1. monoclinic HfO2(001)/amorphous SiO2 stack, Hf atom (bonded to 5 O at 1.96 to 2.17 Å; 1.9 Å from the defect's centre; 1.7 Å into the monoclinic HfO2 from the interface) at an O vacancy (charge +1; spin moment 1 μB; 0.8 Å into the monoclinic HfO2 from the interface) in a stack: PBEsol ΔSCF on HSE06 geometries (remark: atoms' shifts narrowly missed their lab check; one small model of the interface; the frozen core made Hf's shifts 21% too large in test molecules) Hf 4f initial-state shift referenced to the same atom without the defect 0.98 eV, ΔEB^final(Hf 4f), screening term only, vs. the same atom without the defect -0.37 eV